Computed values

crystal, symmetry, system, method, remark, result, experiment
Hf-Ga compound Hf5Ga4, P63/mcm, in the unit cell of Hf5Al4, DFT-PBEsol, -, density of states within about 0.4 eV of the Fermi level 0.869 states/eV per atom; shear modulus (Hill average) 29.78 GPa; Young's modulus (Hill average) 82.12 GPa; elastic constant C11 200.4 GPa; elastic constant C12 94.92 GPa; elastic constant C13 60.13 GPa, -
Cr-Cu compound CrCu3, I4/mmm, -, DFT-PBEsol, -, density of states within about 0.4 eV of the Fermi level 0.391 states/eV per atom; shear modulus (Hill average) 67.99 GPa; Young's modulus (Hill average) 177.4 GPa; largest spin moment on one atom 3.066 μB; Poisson's ratio (Hill average) 0.305; longitudinal speed of sound in a polycrystal 5.364 km/s, -
TaMoW2Co8, P3m1, -, HISS+SOC, "doubtful: the average over energy may be far from the value at the Fermi level itself, and can even change the other way", density of states within about 0.4 eV of the Fermi level 0.539 states/eV per atom, -
strontium copper gold arsenide (Sr4CuAuAs2), P4/mmm, "P4/mmm ordering, 33% unlike pairs", DFT-r2SCAN, doubtful, density of states within about 0.4 eV of the Fermi level 0.424 states/eV per atom, -
Mg-Pt-Ni compound MgPt2Ni, P4/mmm, ferromagnetic (100) planes stacked antiferromagnetically, PBEsol+SOC, doubtful, density of states within about 0.4 eV of the Fermi level 0.977 states/eV per atom; largest spin moment on one atom 0.001 μB; energy relative to the ferromagnetic start 2.97 meV per Ni atom, -
magnesium chromium nickel oxide (Mg5CrNi2O8), P4/mmm, -, r²SCAN+rVV10, -, density of states within about 0.4 eV of the Fermi level 0.144 states/eV per atom; spin polarisation near the Fermi level -53.56 %; largest spin moment on one atom 3.090 μB, -
Mo-Ru-Co-Ni compound Mo4Ru6CoNi, Cm, -, DFT-r2SCAN, -, density of states within about 0.4 eV of the Fermi level 0.988 states/eV per atom, -
Mn-Ir-Pt compound MnIrPt6, I4/mmm, -, DFT-r2SCAN, -, density of states within about 0.4 eV of the Fermi level 0.982 states/eV per atom; largest spin moment on one atom 4.274 μB, -
manganese mercury selenide (MnHg3Se4), P-43m, in the ferromagnetic phase, DFT-r2SCAN, -, density of states within about 0.4 eV of the Fermi level 0.056 states/eV per atom; spin polarisation near the Fermi level 88.61 %; largest spin moment on one atom 4.372 μB, -
Fe-Cu compound Fe3Cu5, P2/m, -, DFT-PBEsol, doubtful, density of states within about 0.4 eV of the Fermi level 0.863 states/eV per atom; largest spin moment on one atom 2.625 μB, -
Y-Cu-Pd-Ga compound Y3Cu2Pd2Ga4, Cm, -, DFT-r2SCAN, -, density of states within about 0.4 eV of the Fermi level 0.559 states/eV per atom, -
ZrW2PtS8, P3m1, -, DFT-r2SCAN, -, density of states within about 0.4 eV of the Fermi level 0.259 states/eV per atom, -
tantalum tungsten molybdenum selenide (Ta2WMoSe8), P-6m2, -, DFT (LDA), -, density of states within about 0.4 eV of the Fermi level 0.376 states/eV per atom, -
Y6CP2S3, C2/m, shear strain of +1.5% between the [100] and [010] directions, DFT-r2SCAN, -, density of states within about 0.4 eV of the Fermi level 0.249 states/eV per atom; energy relative to the unstrained cell 0.832 meV/atom; shear stress 0.840 GPa, -
Ag2FeCuP2O8, P-4, on the lattice of Ag2FeCuAs2O8, OFR2, -, density of states within about 0.4 eV of the Fermi level 0.194 states/eV per atom; spin polarisation near the Fermi level -89.54 %; largest spin moment on one atom 3.678 μB, -
monoclinic perovskite BiMnO3, C2/c, in the ferromagnetic phase, AM05, -, density of states within about 0.4 eV of the Fermi level 0.153 states/eV per atom; spin polarisation near the Fermi level 62.83 %; largest spin moment on one atom 3.985 μB, "BiMnO3 (monoclinic perovskite, C2): ordered moment 3.2 μB (for Mn, 20 K, neutron powder diffraction)"
ordered InAs0.5P0.5, Imma, -, DFT-r2SCAN, -, density of states within about 0.4 eV of the Fermi level 0.437 states/eV per atom; energy relative to the P4/nmm order 1.259 meV/atom, -
B2 CoSi, -, ferromagnetic (111) planes stacked antiferromagnetically, DFT-PBEsol, -, density of states within about 0.4 eV of the Fermi level 0.910 states/eV per atom; largest spin moment on one atom 0.000 μB; energy relative to the ferromagnetic start 11.05 meV per Co atom, -
magnesium copper zinc phosphide (Mg3Cu2Zn2P4), P-3m1, "ε = -2.4% along [11-20], all other strain components zero", MVS, -, density of states within about 0.4 eV of the Fermi level 0.043 states/eV per atom, -
FeNi2Ga, Fm-3m, spins parallel, mTASK, -, density of states within about 0.4 eV of the Fermi level 0.722 states/eV per atom; spin polarisation near the Fermi level -50.91 %; largest spin moment on one atom 3.331 μB, -
PbGe13Si2, P3m1, -, AM05, -, density of states within about 0.4 eV of the Fermi level 0.100 states/eV per atom, -
Ru-Co-Ni-Al compound RuCoNiAl3, P3m1, -, TPSS, -, density of states within about 0.4 eV of the Fermi level 0.428 states/eV per atom, -
In3AsSb2, P-3m1, under uniaxial strain of +1.6% in the [0001] direction, BLYP, -, density of states within about 0.4 eV of the Fermi level 0.545 states/eV per atom, -
niobium tungsten selenide (NbWSe5), P21/m, (100) in-plane biaxial strain of +2.4%, LAK, -, density of states within about 0.4 eV of the Fermi level 0.174 states/eV per atom, -